DFT results

r²SCAN predicts that tetragonal Pd9Au2In intermetallic (P4/mmm, tetragonal) has a CIELAB lightness L* of 84, a CIE a* of 0.00, a b* of 6 and a C*ab of 6.
r2SCAN+rVV10 gives the 237Np Mössbauer spectrum of Na2NpTe3 (C2/m) an isomer shift (IS) at the Np site relative to NpAl2 of 7 mm/s.
r2SCAN+rVV10 predicts that monoclinic Tl5I2Br3 (C2/m, monoclinic) has a calculated min. direct gap (incl. SOC) of 2.01 eV.
r2SCAN+rVV10 predicts that monoclinic thallium niobium bromide (Tl2Nb3Br9) (C2/m, monoclinic) has a 6s orbital population per Tl atom (occupied states) of 2.0, an occupied Tl 6s band centre relative to the VBM of -4.79 eV, a 6p orbital population per Tl atom (occupied states) of 0.8, a 4d orbital population per Nb atom (occupied states) of 4.0, an occupied Nb 4d band centre relative to the VBM of -2.83 eV and a 4p orbital population per Br atom (occupied states) of 5.3.
r2SCAN+U gives Y3Cu2CmO8 (P4mm) a volume per atom of 12.6 Å³/atom.
r²SCAN gives hexagonal MoGe2 (molybdenum digermanide) (P6222, hexagonal) a formation energy of -0.05 eV atom⁻¹.
r2SCAN+SOC predicts that rhombohedral vanadium molybdenum oxide (V2Mo2O11) (R-3m, rhombohedral) has a spin splitting of the valence band of 0.00 meV, a valence-band spin-splitting constant of 0.00 eV Å, a spin splitting ΔCB of 0.00 meV and a conduction-band spin-splitting coefficient α of 0.00 eV Å.
r²SCAN gives V-phase Mg2Cu6Al5 a rigidity modulus of 68.2 GPa, a Young's modulus E of 170 GPa, a Poisson's coefficient ν of 0.25, a ρ of 5.11 g/cm^3, a bulk modulus B of 113 GPa and a universal elastic anisotropy index of 0.00.
r2SCAN+rVV10 gives orthorhombic cesium sodium mercury sulfide (CsNaHgS2) (Cmme, orthorhombic) a formation energy of -1.01 eV atom⁻¹.
r²SCAN predicts that Ca5Ga2Ge5 (C2/m) has a ρλ figure of merit along the worst transport axis of 130 ×10⁻¹⁶ Ω m².
r2SCAN+rVV10 gives Bi3S4 (C2/m) an optical reflectivity R at 450 nm of 44 %, an optical reflectivity R at 550 nm of 38 %, an optical reflectivity R at 633 nm of 37 % and an optical reflectivity R at 650 nm of 36 %.
r²SCAN predicts that hexagonal Sr3RhIn3Sn2 intermetallic (P-62m, hexagonal) has a 4d orbital population per Rh atom (occupied states) of 8.6, a band center ε_4d − EF of occupied Rh states of -1.64 eV, a 5s orbital population per In atom (occupied states) of 1.2, a band center ε_5s − EF of occupied In states of -5.51 eV, a 5p orbital population per In atom (occupied states) of 2.3 and a band center ε_5p − EF of occupied In states of -2.56 eV.